| crystal | symmetry | case | method | remark | result |
|---|---|---|---|---|---|
| MgAg2GeS2Se2 | Fmm2, orthorhombic | - | MGGAC | doubtful | hole conductivity effective mass (directional harmonic mean) 0.933 m_e |
| Al4N2AsSb | P3m1, trigonal | under 15 GPa pressure | r²SCAN | - | N(E) within ~0.2 eV of EF 0.234 states/eV per atom |
| Mn3Nb2Ti | P4/mmm, tetragonal | +3.6% [001] uniaxial strain | PET-OMat-S (machine-learned potential) | - | mean atomic volume 14.3 Å³/atom |
| TaLuSe4 | P2/c, monoclinic | - | HSE12s | - | computed band-gap energy 1.14 eV |
| CrSI | Pmmn, orthorhombic | - | r2SCAN+rVV10 | - | mean atomic volume 25.6 Å³/atom |
| CdPb3S4 | P4/mmm, tetragonal | - | optB88-vdW | doubtful: it includes the strain energy of another functional's geometry | heat of formation -0.69 eV/atom |
| Fe3Pt2Mn3 | R-3m, rhombohedral | - | r²SCAN | not the ground state | heat of formation -0.23 eV/atom |
| Ti2Ag5 | R-3m | at 3 GPa | r²SCAN | - | volumetric strain -2.623 % |
| AlLaSe2 | Cm, monoclinic | under 3 GPa pressure | PBEsol | - | mean atomic volume 22.9 Å³/atom |
| Cu3AuPd | C2/c, monoclinic | - | EAM (force field) | - | mean atomic volume 13.6 Å³/atom |
| AlH3 | R-3c, rhombohedral | under 5 GPa pressure | PBEsol | - | hole conductivity effective mass (directional harmonic mean) 0.896 m_e |
| Ta4V2FeCo | P4/mmm | - | SevenNet-0 (machine-learned potential) | without LO-TO splitting | highest phonon wavenumber at q = 0 (without LO–TO splitting) 231 cm^-1 |
| Mo2AgAlO8 | P-3m1, trigonal | - | r²SCAN | - | mean atomic volume 14.1 Å³/atom |
| Ta7Cr | I4/mmm | - | PBEsol | - | elastic constant C33 298.9 GPa; elastic constant C44 63.99 GPa; νH 0.361; speed of sound (longitudinal, polycrystalline) 4.275 km/s; S-wave velocity of the polycrystalline material 1.994 km/s; θD from the mean sound velocity 260.6 K |
| Fe2RuSr3Se9 | P-3m1, trigonal | - | r²SCAN | - | magnetic moment per atom 0.76 μ_B/atom |
| Bi4Se3 | C2/m | - | PBEsol | - | volumetric mass density 8.427 g/cm³; mean nearest-neighbour (NN) spacing 2.941 Å; unit cell dimension a 7.228 Å; b 4.183 Å; lattice constant c 14.19 Å; angle β between the conventional lattice vectors a and c 99.70 degrees |
| ordered Al0.5In0.5S | R-3m, rhombohedral | in the unit cell of ScInS2 | PBEsol | - | compression modulus 44 GPa |
| XeC2O4F2 | C2/m, monoclinic | under 3 GPa pressure | SCAN+rVV10 | - | CBM effective mass 1.97 m_e |
| TiTaHf2O8 | C222, orthorhombic | - | PBEsol | - | mean atomic volume 13.1 Å³/atom |
| C2As2F12N2Te4 | P2_1/c, monoclinic | under 0.5 GPa pressure | rVV10 | - | mean atomic volume 18.0 Å³/atom |
| Ni4PdMn3 | I4/mmm, tetragonal | - | SevenNet-0 (machine-learned potential) | doubtful: it relaxed to a cell whose proportions differ from the given one's by over 8% | G_VRH 48.92 GPa; Young's modulus (Voigt–Reuss–Hill average) 132.2 GPa; elastic constant C11 204.4 GPa; elastic constant C12 123.2 GPa; elastic constant C13 123.8 GPa; elastic constant C33 181.4 GPa |
| ordered Hf0.6Ti0.4Se1.4Te0.6 | P3m1, trigonal | - | r2SCAN+D3(BJ) | - | computed band-gap energy 0.00 eV |
| Cd2Ag3LiGe2S4Se4 | C2, monoclinic | - | PET-MAD-S 1.6 (machine-learned potential) | - | compression modulus 47 GPa |
| ordered Mg0.5Zn0.5ZrPt2 | R3m, rhombohedral | R3m chemical order, 25% hetero-pairs | SevenNet-0 (machine-learned potential) | - | mean atomic volume 17.5 Å³/atom |